Within LC-ωPBE, an As_2O≡Ga• centre near the interface of Al2O3 on Ga-terminated GaAs(001) (0.5 Å into the GaAs from interface 2, the lower cation-terminated (001) face of GaAs against Al2O3, total charge 0, reaction: Ga• + HF → Ga-F + H) (remark: one path at one site in one model; not checked against measurements) is found to have a ΔE of reaction, isolated reactants to isolated products of 0.22 eV. Within LC-ωPBE, Ge dangling bond back-bonded to two Ge and one O near the Al2O3/Ge(001) interface (0.9 Å into the Ge from interface 1, the upper (001) face of Ge against Al2O3, total charge 0, reaction: Ge• + HF → Ge-F + H) (remark: one path at one site in one model; not checked against measurements) is found to have a ΔE of reaction, isolated reactants to isolated products of 0.73 eV. Within HISS, a Si dangling bond (Si_2O≡Si•) near the interface of the HfO2/SiO2 stack with Si(001) (model 2) (0.5 Å into the Si from interface 1, the upper (001) face of Si against SiO2, total charge 0, reaction: Si• + H2 → Si-H + H) (remark: one path at one site in one model; the same calculation in HSE06 missed its lab check) is found to have a ΔE of reaction, isolated reactants to isolated products of 0.81 eV. a Si dangling bond (backed by two O and one Si) near the interface of SiO2 on Si0.75Ge0.25(110) strained to Si (1.4 Å into the amorphous SiO2 from interface 1, total charge 0, reaction: Si• + H2 → Si-H + H) was studied in RPBE (remark: one path at one site in one model; the same calculation in HSE06 missed its lab check), where its ΔE of reaction, isolated reactants to isolated products equals 1.00 eV.